Calculated properties

Tl<sub>2</sub>Ag<sub>2</sub>TeS<sub>4</sub> (C2/m) was studied in r²SCAN, where its average net Bader charge per Tl atom equals 0.61 e, its average net Bader charge per Ag atom equals 0.35 e, its average net Bader charge per Te atom equals 1.20 e and its average net Bader charge per S atom equals -0.78 e. Within r²SCAN+rVV10, Tl<sub>10</sub>Hg<sub>3</sub>Cl<sub>16</sub> (I4/m) is found to have an average net Bader charge per Tl atom of 0.75 e, an average net Bader charge per Hg atom of 0.86 e and an average net Bader charge per Cl atom of -0.63 e. Within r²SCAN, LaNi<sub>2</sub>Ga<sub>2</sub> (I4/mmm) is found to have an average net Bader charge per La atom of 1.53 e, an average net Bader charge per Ni atom of -0.53 e and an average net Bader charge per Ga atom of -0.24 e. Within r²SCAN, Sr<sub>3</sub>Al<sub>2</sub>TiO<sub>8</sub> (P-3m1) is found to have an average net Bader charge per Sr atom of 1.62 e, an average net Bader charge per Al atom of 2.54 e, an average net Bader charge per Ti atom of 2.37 e and an average net Bader charge per O atom of -1.54 e. Within r²SCAN, Zr12TaIn3 (P4/mmm) is found to have an average net Bader charge per Zr atom of 0.52 e, an average net Bader charge per Ta atom of -1.80 e and an average net Bader charge per In atom of -1.50 e. Within r²SCAN, Ce<sub>2</sub>NpN<sub>2</sub>Se<sub>2</sub> (C2/m) is found to have an average net Bader charge per Ce atom of 1.88 e, an average net Bader charge per Np atom of 1.91 e, an average net Bader charge per N atom of -1.57 e and an average net Bader charge per Se atom of -1.27 e. CoPt<sub>2</sub> (Pnma) was studied in r²SCAN, where its average net Bader charge per Co atom equals 0.66 e and its average net Bader charge per Pt atom equals -0.33 e. Within r²SCAN+rVV10, C<sub>10</sub>H<sub>9</sub>N (P2<sub>1</sub>/c) is found to have an average net Bader charge per C atom of 0.08 e, an average net Bader charge per H atom of 0.06 e and an average net Bader charge per N atom of -1.29 e. Within r²SCAN+rVV10, Cs<sub>2</sub>BeP<sub>2</sub>Se<sub>6</sub> (C2/c) is found to have an average net Bader charge per Cs atom of 0.81 e, an average net Bader charge per Be atom of 1.62 e, an average net Bader charge per P atom of 0.41 e and an average net Bader charge per Se atom of -0.68 e. Within r²SCAN+U, Ca<sub>2</sub>V<sub>3</sub>O<sub>8</sub> (C2/m) is found to have an average net Bader charge per Ca atom of 1.63 e, an average net Bader charge per V atom of 2.19 e and an average net Bader charge per O atom of -1.23 e. Within r²SCAN+rVV10, RbKUS<sub>4</sub> (Cmcm) is found to have an average net Bader charge per Rb atom of 0.84 e, an average net Bader charge per K atom of 0.86 e, an average net Bader charge per U atom of 2.15 e and an average net Bader charge per S atom of -0.96 e. Within r²SCAN, ScZrGa2 (Amm2) is found to have an average net Bader charge per Sc atom of 1.51 e, an average net Bader charge per Zr atom of 1.33 e and an average net Bader charge per Ga atom of -1.42 e.